We ran HSE06 on r²SCAN geometries on an In atom (bonded to 6 O at 2.12 to 2.29 Å) in InGaZnO4 (amorphous, low density, 5.53 g/cm³) (sample 1, generated by quenching, no defect introduced) (remark: such values missed their lab check, which had only other elements; a learned potential made the glass) and found that its ¹¹⁵In NMR quadrupolar coupling parameter C_Q is 207 MHz. We ran HSE06 on r²SCAN geometries on an In atom (bonded to 5 O at 2.07 to 2.16 Å) in amorphous phase of In-Ga-Zn-O with 3:1:1 cation stoichiometry (sample 1, generated by quenching, no defect introduced) (remark: such values missed their lab check, which had only other elements; a learned potential made the glass) and found that its ¹¹⁵In NMR quadrupolar coupling parameter C_Q is 176 MHz.